Within r²SCAN, the (210) face of PHS2 in Pna21, orthorhombic is found to have a surface energy of 0.06 J/m².
Within TASK, TiNaK2OF5 in I4, tetragonal is found to have a calculated excess of the least direct gap over the band gap in TASK of 0.00 eV.
Within strained cells' levels (r2SCAN, without spin-orbit coupling), pyrite-type CdSe2 (temperature: 600, bands: hse06, carriers: holes, doping: 19) is found to have a holes' deformation potential of 2.5 eV.
CoNb3S6 in P6322 was studied in r²SCAN, where its bulk modulus equals 86 GPa.
Ta2Sn in I4/mmm was studied in r2SCAN, for the best-conducting or the mean polarisation (remark: above a zero of ε1 at 0.74 eV that is too damped to count), where its energy of the lowest plasmon for the best-conducting or the mean polarisation equals 19.75 eV.
NiNdBr in P-3m1, trigonal was studied in Boltzmann equation in r2SCAN+rVV10, where its share of the lattice thermal conductivity that is tunnelling between modes at 300 K by the Boltzmann equation in r2SCAN equals 2.00 %, its ratio of the lattice thermal conductivity in r2SCAN with dispersion forces at 300 K in the best direction to that in the worst equals 6.11, its lattice thermal conductivity in its worst direction at 300 K by the Boltzmann equation in r2SCAN equals 0.80 W/(m K), its mean width of the phonons, as a share of their frequency, in r2SCAN with dispersion forces at 300 K equals 1.6 % and its mean lattice thermal conductivity at 300 K by the Boltzmann equation in r2SCAN equals 3.51 W/(m K).
Within HSE06, Zr3GeO8 in P-43m, cubic is found to have a calculated band gap of 5.70 eV.
Within r2SCAN+rVV10, from the optical spectrum, TaYGe in P4/nmm, tetragonal (wavelength: 800, thickness: 10) is found to have a plasma energy of the free electrons of 3.71 eV.
W4Nb3La7O30 in P-1, triclinic was studied in r2SCAN with the gap of HSE06, with independent particles, where its highest principal long-wave refractive index equals 2.24 and its energy of the single oscillator that stands for its dispersion equals 8.4 eV.
The (11-20) face of ferroelectric TaLiO3 in R3c, rhombohedral was studied in r²SCAN (remark: perhaps lowered by a distortion), where its surface energy equals 1.44 J/m².
Al4Ta2C5 in R-3m, rhombohedral was studied in r²SCAN, where its shear modulus equals 153 GPa and its Young's modulus equals 374 GPa.
Within Boltzmann equation in r2SCAN+rVV10, Ag2ZnGeTe4 in I-4 is found to have a share of the lattice thermal conductivity that is tunnelling between modes at 300 K by the Boltzmann equation in r2SCAN of 7.37 %, a ratio of the best direction's lattice thermal conductivity to the worst's at 300 K by the Boltzmann equation in r2SCAN of 1.06, a lattice thermal conductivity in its worst direction at 300 K by the Boltzmann equation in r2SCAN of 1.18 W/(m K), a mean width of the phonons, as a share of their frequency, at 300 K by the Boltzmann equation in r2SCAN of 3.97 % and a mean lattice thermal conductivity at 300 K by the Boltzmann equation in r2SCAN of 1.23 W/(m K).